Calculated properties

Formula  Space group  Case  Theory  Work function [eV]
Al2 Au2 Sm1  P4/nmm  (001) slab, outermost layer Al, subsurface 2 Au  DFT (r2SCAN)  4.14